Pca2_1 ZrO$_{2}$:Ta with 12.5% Ta and 3.12% charge-compensating vacancies, both on the cation sublattice, stress-free, one quasi-random Zr27Ta4O64 cell, single domain, axis 1 the long one and 3 along the polarization as counted from fluorite / HSE06 hybrid DFT (remark: not checked against measurements) / elastic stiffness constant C$_{44}$: 79 GPa / elastic stiffness constant C$_{55}$: 74 GPa / elastic stiffness constant C$_{66}$: 112 GPa
Pca21-phase HfO$_{2}$ in which Ce fills adjacent cation planes normal to b in turn, on 12.5% of the cation sites, stress-free, Hf28Ce4O64 cell, single domain, axis 1 the long one and 3 along the polarization as counted from fluorite / DFT (PBEsol) (remark: not checked against measurements) / elastic stiffness constant C$_{44}$: 82 GPa / elastic stiffness constant C$_{55}$: 82 GPa / elastic stiffness constant C$_{66}$: 115 GPa
polar Pca2₁ phase of HfO$_{2}$ with 18.8 cat.% Er and compensating vacancies on 4.69% of O sites, stress-free, one quasi-random Hf26Er6O61 cell, single domain, axis 1 the long one and 3 along the polarization as counted from fluorite / r2SCAN meta-GGA (remark: not checked against measurements; the polar phase is strongly distorted) / elastic stiffness constant C$_{44}$: 74 GPa / elastic stiffness constant C$_{55}$: 59 GPa / elastic stiffness constant C$_{66}$: 82 GPa
polar Pca2₁ phase of ZrO$_{2}$ with 18.8 cat.% Er and compensating vacancies on 4.69% of O sites, stress-free, one quasi-random Zr26Er6O61 cell, single domain, axis 1 the long one and 3 along the polarization as counted from fluorite / r²SCAN+rVV10 (remark: not checked against measurements; the polar phase is strongly distorted; a more distorted form of the stress-free polar phase is lower) / elastic stiffness constant C$_{44}$: 63 GPa / elastic stiffness constant C$_{55}$: 55 GPa / elastic stiffness constant C$_{66}$: 74 GPa
polar Pca2₁ phase of ZrO$_{2}$ with 6.25 cat.% Sc and compensating vacancies on 1.56% of O sites, (001) film at -2% biaxial strain, one quasi-random Zr30Sc2O63 cell, single domain, axis 1 the long one and 3 along the polarization as counted from fluorite / r²SCAN+rVV10 (remark: not checked against measurements) / elastic stiffness constant C$_{44}$: 83 GPa / elastic stiffness constant C$_{55}$: 92 GPa / elastic stiffness constant C$_{66}$: 132 GPa
polar Pca2₁ phase of HfO$_{2}$ with 18.8 cat.% Sb and compensating vacancies on 4.69% of O sites, stress-free, one quasi-random Hf26Sb6O61 cell, single domain, axis 1 the long one and 3 along the polarization as counted from fluorite / DFT (PBEsol) (remark: not checked against measurements) / elastic stiffness constant C$_{44}$: 76 GPa / elastic stiffness constant C$_{55}$: 44 GPa / elastic stiffness constant C$_{66}$: 94 GPa
polar Pca2₁ phase of HfO$_{2}$ with 6.25 cat.% La and 3.12 cat.% Mo, stress-free, one quasi-random Hf29La2MoO64 cell, single domain, axis 1 the long one and 3 along the polarization as counted from fluorite / DFT-LDA (remark: not checked against measurements) / elastic stiffness constant C$_{44}$: 90 GPa / elastic stiffness constant C$_{55}$: 89 GPa / elastic stiffness constant C$_{66}$: 127 GPa
polar Pca2₁ phase of Hf$_{0.5}$Zr$_{0.5}$O$_{2}$ with 3.12 cat.% Mg and compensating vacancies on 1.56% of O sites, (001) film at +2% biaxial strain, one quasi-random Zr16Hf15MgO63 cell, single domain, axis 1 the long one and 3 along the polarization as counted from fluorite / r2SCAN meta-GGA (remark: not checked against measurements) / elastic stiffness constant C$_{44}$: 78 GPa / elastic stiffness constant C$_{55}$: 56 GPa / elastic stiffness constant C$_{66}$: 93 GPa
polar Pca2₁ phase of HfO$_{2}$ with 3.12 cat.% Ca and compensating vacancies on 1.56% of O sites, (111) film at +3% biaxial strain, one quasi-random Hf31CaO63 cell, single domain, axis 1 the long one and 3 along the polarization as counted from fluorite / r²SCAN+rVV10 (remark: not checked against measurements) / elastic stiffness constant C$_{44}$: 72 GPa / elastic stiffness constant C$_{55}$: 45 GPa / elastic stiffness constant C$_{66}$: 88 GPa
Hf$_{0.5}$Zr$_{0.5}$O$_{2}$:Ge (polar orthorhombic, Pca2_1) with Ge on 3.12% of cation sites and 3.12% of O sites vacant, the vacancies uncompensated, stress-free, one quasi-random Zr16Hf15GeO62 cell, single domain, axis 1 the long one and 3 along the polarization as counted from fluorite / HSE06 hybrid DFT (remark: not checked against measurements) / elastic stiffness constant C$_{44}$: 88 GPa / elastic stiffness constant C$_{55}$: 80 GPa / elastic stiffness constant C$_{66}$: 113 GPa
polar Pca2₁ phase of ZrO$_{2}$ with 6.25 cat.% Ga and 6.25 cat.% Nb, stress-free, one quasi-random Zr28Ga2Nb2O64 cell, single domain, axis 1 the long one and 3 along the polarization as counted from fluorite / HSE06 hybrid DFT (remark: not checked against measurements) / elastic stiffness constant C$_{44}$: 80 GPa / elastic stiffness constant C$_{55}$: 61 GPa / elastic stiffness constant C$_{66}$: 102 GPa
polar orthorhombic (Pca21) HfO2 with Sn on 6.25% of the cation sites, stress-free, one quasi-random Hf30Sn2O64 cell, single domain, axis 1 the long one and 3 along the polarization as counted from fluorite / DFT-LDA (remark: not checked against measurements) / elastic stiffness constant C$_{44}$: 96 GPa / elastic stiffness constant C$_{55}$: 97 GPa / elastic stiffness constant C$_{66}$: 141 GPa
o-HfO$_{2}$:Zr (Pca2₁, 25% of cations) with the dopants filling successive neighbouring cation planes stacked along [100], stress-free, Hf24Zr8O64 cell, single domain, axis 1 the long one and 3 along the polarization as counted from fluorite / r²SCAN+rVV10 (remark: not checked against measurements) / elastic stiffness constant C$_{44}$: 97 GPa / elastic stiffness constant C$_{55}$: 98 GPa / elastic stiffness constant C$_{66}$: 139 GPa
polar Pca2₁ phase of HfO$_{2}$ with 12.5 cat.% Al and compensating vacancies on 3.12% of O sites, (001) film at -2% biaxial strain, one quasi-random Hf28Al4O62 cell, single domain, axis 1 the long one and 3 along the polarization as counted from fluorite / DFT-LDA (remark: not checked against measurements; a more distorted form of the stress-free polar phase is lower) / elastic stiffness constant C$_{44}$: 84 GPa / elastic stiffness constant C$_{55}$: 49 GPa / elastic stiffness constant C$_{66}$: 122 GPa
polar Pca2₁ phase of Hf$_{0.5}$Zr$_{0.5}$O$_{2}$ with 6.25 cat.% Ga and compensating vacancies on 1.56% of O sites, (001) film at -2% biaxial strain, one quasi-random Hf15Zr15Ga2O63 cell, single domain, axis 1 the long one and 3 along the polarization as counted from fluorite / DFT-LDA (remark: not checked against measurements) / elastic stiffness constant C$_{44}$: 78 GPa / elastic stiffness constant C$_{55}$: 83 GPa / elastic stiffness constant C$_{66}$: 129 GPa
polar o-phase (Pca21) Hf$_{0.5}$Zr$_{0.5}$O$_{2}$ containing uncompensated O vacancies at a site concentration of 3.12%, (111) film at +2% biaxial strain, one quasi-random Hf16Zr16O62 cell, single domain, axis 1 the long one and 3 along the polarization as counted from fluorite / r²SCAN+rVV10 (remark: not checked against measurements) / elastic stiffness constant C$_{44}$: 85 GPa / elastic stiffness constant C$_{55}$: 77 GPa / elastic stiffness constant C$_{66}$: 117 GPa
polar o-phase HfO$_{2}$ (Pca2_1) doped with Y on 6.25% of cation sites, with 1.56% of the O sites vacant for charge compensation and a further 1.56% vacant uncompensated, stress-free, one quasi-random Hf30Y2O62 cell, single domain, axis 1 the long one and 3 along the polarization as counted from fluorite / DFT-LDA (remark: not checked against measurements) / elastic stiffness constant C$_{44}$: 88 GPa / elastic stiffness constant C$_{55}$: 88 GPa / elastic stiffness constant C$_{66}$: 123 GPa
polar o-phase (Pca21) Hf$_{0.5}$Zr$_{0.5}$O$_{2}$ containing uncompensated O vacancies at a site concentration of 1.56%, (001) film at +2% biaxial strain, one quasi-random Hf16Zr16O63 cell, single domain, axis 1 the long one and 3 along the polarization as counted from fluorite / r²SCAN+rVV10 (remark: not checked against measurements) / elastic stiffness constant C$_{44}$: 87 GPa / elastic stiffness constant C$_{55}$: 77 GPa / elastic stiffness constant C$_{66}$: 111 GPa
polar orthorhombic (Pca21) Hf0.5Zr0.5O2 with Si on 6.25% of the cation sites, stress-free, one quasi-random Hf15Zr15Si2O64 cell, single domain, axis 1 the long one and 3 along the polarization as counted from fluorite / r2SCAN meta-GGA (remark: not checked against measurements) / elastic stiffness constant C$_{44}$: 80 GPa / elastic stiffness constant C$_{55}$: 3 GPa / elastic stiffness constant C$_{66}$: 87 GPa
Pca2₁ Hf$_{0.5}$Zr$_{0.5}$O$_{2}$ with 6.25% Ti on the cation sites, (111) film at 0% biaxial strain, one quasi-random Hf15Zr15Ti2O64 cell, single domain, axis 1 the long one and 3 along the polarization as counted from fluorite / r²SCAN+rVV10 (remark: not checked against measurements) / elastic stiffness constant C$_{44}$: 90 GPa / elastic stiffness constant C$_{55}$: 86 GPa / elastic stiffness constant C$_{66}$: 129 GPa
polar orthorhombic (Pca21) Hf0.5Zr0.5O2 with Ge on 6.25% of the cation sites, (111) film at -2% biaxial strain, one quasi-random Hf15Zr15Ge2O64 cell, single domain, axis 1 the long one and 3 along the polarization as counted from fluorite / r²SCAN+rVV10 (remark: not checked against measurements) / elastic stiffness constant C$_{44}$: 85 GPa / elastic stiffness constant C$_{55}$: 71 GPa / elastic stiffness constant C$_{66}$: 119 GPa
polar Pca2₁ phase of Hf$_{0.5}$Zr$_{0.5}$O$_{2}$ with 6.25 cat.% Y and compensating vacancies on 1.56% of O sites, (001) film at +1% biaxial strain, one quasi-random Hf15Zr15Y2O63 cell, single domain, axis 1 the long one and 3 along the polarization as counted from fluorite / r2SCAN meta-GGA (remark: not checked against measurements) / elastic stiffness constant C$_{44}$: 83 GPa / elastic stiffness constant C$_{55}$: 68 GPa / elastic stiffness constant C$_{66}$: 103 GPa
polar Pca2₁ phase of ZrO$_{2}$ with 6.25 cat.% Y and compensating vacancies on 1.56% of O sites, (111) film at +2% biaxial strain, one quasi-random Zr30Y2O63 cell, single domain, axis 1 the long one and 3 along the polarization as counted from fluorite / r²SCAN+rVV10 (remark: not checked against measurements) / elastic stiffness constant C$_{44}$: 74 GPa / elastic stiffness constant C$_{55}$: 53 GPa / elastic stiffness constant C$_{66}$: 89 GPa
polar orthorhombic (Pca21) Hf0.5Zr0.5O2 with La on 3.12% of the cation sites and Ta on 3.12% of the cation sites, stress-free, one quasi-random Hf15Zr15LaTaO64 cell, single domain, axis 1 the long one and 3 along the polarization as counted from fluorite / r2SCAN meta-GGA (remark: not checked against measurements) / elastic stiffness constant C$_{44}$: 89 GPa / elastic stiffness constant C$_{55}$: 83 GPa / elastic stiffness constant C$_{66}$: 123 GPa